Computed values

When trigonal HfMoN2 (P-3m1, #164) (+1.6% biaxial strain in the (10-10) plane) is calculated with r2SCAN meta-GGA, the energy relative to the unstrained cell is 11.33 meV/atom and the mean in-plane stress, positive in tension is 10.15 GPa.
When ceria (CeO2) (Fm-3m) (+1% uniaxial strain along [110]) is calculated with DFT (PBE), the energy relative to the unstrained cell is 0.594 meV/atom and the uniaxial stress, positive in tension is 1.497 GPa.
We ran PET-OMAD-S (machine-learned potential) on CuAlTe2 (P3m1) (-3% biaxial strain in the (0001) plane) and found that its energy relative to the unstrained cell is 17.60 meV/atom and its mean in-plane stress, positive in tension is -3.351 GPa.
When orthorhombic CN4Nb3Ti2 (Immm, #71) (+2.4% biaxial strain in the (010) plane) is calculated with DFT (PBEsol) (remark: doubtful), the energy relative to the unstrained cell is 23.37 meV/atom.
When tetragonal BaCaF4 (P4/mmm, #123) (+3% biaxial strain in the (001) plane) is calculated with DFT (PBE), the energy relative to the unstrained cell is 9.542 meV/atom and the mean in-plane stress, positive in tension is 3.152 GPa.
We ran DFT-LDA on orthorhombic Br5Cs2IPb2 (Cmmm, #65) (-0.8% biaxial strain in the (010) plane) and found that its energy relative to the unstrained cell is 1.025 meV/atom and its mean in-plane stress, positive in tension is -0.526 GPa.
We ran MACE-MPA-0 (machine-learned potential) on an atomically thin sheet of Sb2Se2Te (-1.5% biaxial strain in its plane) and found that its energy relative to the unstrained cell is 2.885 meV/atom and its mean in-plane stress, positive in tension is -1.038 N/m.
When tetragonal GeIrRuSi (P4mm, #99) (-0.5% biaxial strain in the (001) plane) is calculated with SevenNet-l3i5 (machine-learned potential), the energy relative to the unstrained cell is 0.537 meV/atom and the mean in-plane stress, positive in tension is -1.219 GPa.
We ran DFT (PBEsol) on wurtzite GeSi (P63mc, #186) (+2.4% uniaxial strain along [11-20]) and found that its energy relative to the unstrained cell is 5.531 meV/atom and its uniaxial stress, positive in tension is 3.368 GPa.
When monoclinic AlCu3In2O6 (C2/m, #12) (+4.5% biaxial strain in the (010) plane, other dimensions held) is calculated with DFT (PBEsol), the energy relative to the unstrained cell is 56.10 meV/atom and the mean in-plane stress, positive in tension is 15.07 GPa.
We ran MACE-MPA-0 (machine-learned potential) on alpha-AlLiO2 (+0.75% biaxial strain in the (0001) plane) and found that its energy relative to the unstrained cell is 1.477 meV/atom and its mean in-plane stress, positive in tension is 3.730 GPa.
We ran PET-MAD-S 1.6 (machine-learned potential) on cubic BaO6SnSrZr (F-43m, #216) (+2% biaxial strain in the (001) plane) and found that its energy relative to the unstrained cell is 11.75 meV/atom and its mean in-plane stress, positive in tension is 6.383 GPa.
When YIn2Ga9N12 (P1) (+3% biaxial strain in the (010) plane, other dimensions held) is calculated with DFT (PBE), the energy relative to the unstrained cell is 23.90 meV/atom and the mean in-plane stress, positive in tension is 9.239 GPa.
When an atomically thin sheet of MoS3Se3W2 (+3.6% uniaxial strain in its plane, at right angles to a shortest lattice vector, other dimensions held) is calculated with r2SCAN meta-GGA, the energy relative to the unstrained cell is 15.21 meV/atom and the uniaxial stress, positive in tension is 4.355 N/m.
When Rb4PtPdF12 (R-3m) (-2.4% biaxial strain in the (0001) plane, other dimensions held) is calculated with PET-OMat-S (machine-learned potential), the energy relative to the unstrained cell is 2.624 meV/atom and the mean in-plane stress, positive in tension is -0.989 GPa.
We ran MACE-MPA-0 (machine-learned potential) on BaSi2 (P6/mmm) (+1% uniaxial strain along [1-100], other dimensions held) and found that its energy relative to the unstrained cell is 0.535 meV/atom and its uniaxial stress, positive in tension is 0.656 GPa.
We ran rigid-ion Morse (force field) on monoclinic GeO5SrTi (P21/c, #14) (+2.4% biaxial strain in the (001) plane) (remark: doubtful) and found that its energy relative to the unstrained cell is 9.243 meV/atom and its mean in-plane stress, positive in tension is 4.567 GPa.
When CdI2-type Br2Mg (P-3m1, #164) (+0.5% biaxial strain in the (0001) plane) is calculated with PET-MAD-S 1.6+D3(BJ) (machine-learned potential), the energy relative to the unstrained cell is 0.330 meV/atom and the mean in-plane stress, positive in tension is 0.393 GPa.
When monoclinic InN2Sc (Cm, #8) (+2.4% shear strain between [001] and [010]) is calculated with DFT (PBE), the energy relative to the unstrained cell is 1.081 meV/atom and the shear stress is 0.946 GPa.
When orthorhombic NbO4Ti (Pmma, #51) (-2.25% uniaxial strain along [010]) is calculated with DFT (PBEsol), the energy relative to the unstrained cell is 1.493 meV/atom and the uniaxial stress, positive in tension is -1.148 GPa.
When trigonal Al2AsSb (P3m1, #156) (-1% biaxial strain in the (0001) plane) is calculated with PET-OMat-S (machine-learned potential), the energy relative to the unstrained cell is 2.158 meV/atom and the mean in-plane stress, positive in tension is -1.298 GPa.
When monoclinic Al6WZr (C2/m, #12) (+1% biaxial strain in the (001) plane) is calculated with SevenNet-l3i5 (machine-learned potential), the energy relative to the unstrained cell is 1.208 meV/atom and the mean in-plane stress, positive in tension is 1.201 GPa.
When monoclinic Mo4S4SeTe3 (Cm, #8) (+0.8% biaxial strain in the (100) plane) is calculated with PBE+D3(BJ), the energy relative to the unstrained cell is 1.632 meV/atom and the mean in-plane stress, positive in tension is 1.722 GPa.
We ran EAM (force field) on tetragonal FeNi3Pt (I4mm, #107) (+2% biaxial strain in the (001) plane, other dimensions held) and found that its energy relative to the unstrained cell is 9.487 meV/atom and its mean in-plane stress, positive in tension is 6.179 GPa.